Computed values

monoclinic K2AgLaBr6 in P21/c / r2SCAN+rVV10 / avg. Bader vol. (K) 21.8 Å^3 / avg. Bader vol. (Ag) 20.2 Å^3 / avg. Bader vol. (La) 21.5 Å^3 / avg. Bader vol. (Br) 40.3 Å^3
trigonal Li2CeI6 in P-31m / r2SCAN+rVV10 shifted to the HSE06 gap / no(589 nm) 2.95 / refractive index along the c axis at 589 nm 2.80
tetragonal MgZr2Cu2 in P4/mbm / r²SCAN / Fermi-level DOS projected onto Zr 4d orbitals (per eV per Zr atom) 1.24 / Fermi-level DOS projected onto Cu 3d orbitals (per eV per Cu atom) 0.15
tetragonal Hf4CrZn3 in P4/mmm / r²SCAN / ε2^inter(3 eV) 18 / ε2^inter(5 eV) 8.2
Cs2Pm2HfTe6 in C2/m / r2SCAN+rVV10 / conduction-band effective mass 0.61 m_0
hexagonal Y3PtGa3Si2 in P-62m / r²SCAN / optical absorption per unit volume of a small spherical particle in water between 400 and 700 nm 9.9 μm²/μm³ / optical absorption per unit volume of a small spherical particle in water between 700 and 1350 nm 4.3 μm²/μm³
orthorhombic SrCa2Ga2Si2 in Immm / r²SCAN / ⟨q_Bader⟩(Sr) 1.33 e / ⟨q_Bader⟩(Ca) 1.37 e / ⟨q_Bader⟩(Ga) -0.62 e / ⟨q_Bader⟩(Si) -1.42 e
monoclinic Ca2AgZn2 in C2/c / r²SCAN / electric field gradient Vzz at Zn 2.94 ×10²¹ V/m² / (Vxx − Vyy)/Vzz at the Zn site 0.39 / magnitude of CQ(Zn) 8.67 MHz / highest ν_NQR(Zn) 2.53 MHz
Ca3Sc2HfAs6 in C2/m / r²SCAN / optical absorption per unit volume of a small spherical particle in water between 400 and 700 nm 20 μm²/μm³ / optical absorption per unit volume of a small spherical particle in water between 700 and 1350 nm 9.4 μm²/μm³
monoclinic RhBi2 in C2/m / r2SCAN+rVV10 / stiffness coefficient c11 58.5 GPa / stiffness coefficient c12 36.4 GPa / stiffness coefficient c13 27.2 GPa / stiffness coefficient c22 91.9 GPa / stiffness coefficient c23 57.6 GPa / stiffness coefficient c33 82.4 GPa
rhombohedral BaSrPtSi in R3m / r2SCAN+rVV10 (remark: metallic, and in good metals electrons carry most of the heat) / Wiedemann–Franz estimate of the electron thermal conductivity in r2SCAN at 300 K 9.7 W/mK / bulk-to-shear modulus ratio 2.70 / longitudinal wave velocity 2.44 km/s / shear wave velocity 1.22 km/s / average sound velocity 1.36 km/s / Debye temp. 125 K / minimum phonon thermal conductivity 0.26 W/mK
tetragonal SrCuAs2 in P4/nmm / r²SCAN / CIELAB lightness 78 / CIELAB a* (+ red, − green) 10 / CIE 1976 b* coordinate 25 / CIE 1976 a,b chroma 27
triclinic Ag2AsSe5 in P1 / r2SCAN+rVV10 / n(Ag 4d) per atom summed over filled states 9.8 / EF-referenced center of mass of the occupied Ag 4d partial DOS -4.00 eV / n(As 4s) per atom summed over filled states 1.8 / EF-referenced center of mass of the occupied As 4s partial DOS -10.89 eV / n(As 4p) per atom summed over filled states 2.9 / n(Se 4p) per atom summed over filled states 4.3
tetragonal Sr2Ag2Au4Al in I4/mmm / r²SCAN / reflectance at a wavelength of 450 nm 72 % / reflectance at a wavelength of 550 nm 64 % / reflectance at a wavelength of 633 nm 61 % / reflectance at a wavelength of 650 nm 62 %
rhombohedral V3Cr in R-3m / r²SCAN / reflectance at a wavelength of 450 nm 59 % / reflectance at a wavelength of 550 nm 58 % / reflectance at a wavelength of 633 nm 57 % / reflectance at a wavelength of 650 nm 57 %
monoclinic Ag2PbCl6 in C2/c / r2SCAN+rVV10 / avg. Bader vol. (Ag) 17.1 Å^3 / avg. Bader vol. (Pb) 25.1 Å^3 / avg. Bader vol. (Cl) 28.1 Å^3